Calculated properties

RPBE gives B at the Rh Σ11 (113) symmetric tilt GB with [1-10] tilt axis (fcc) (solute coverage of one atom per 0.84 nm²) (remark: the same calculation in r2SCAN missed its lab check) a ΔE_seg for the lowest-energy segregation site, bulk Rh interstitial reference (negative = attractive) of -0.76 eV.